DFT results

crystal, system, theory, remark, "Bader charge transfer from defect to electrode, in electrons gained by the electrode", Bader effective charge of the H atom (negative = electrons gained) [e]
H_i in an m-HfO2(010) stack between TiN(001) electrodes with 7.5 O/nm² in excess, "2.1 Å from the outermost electrode layer at interface 1, areal density 9.4×10¹³ cm⁻²", DFT-PBEsol, one site in one model, 0.40, 0.63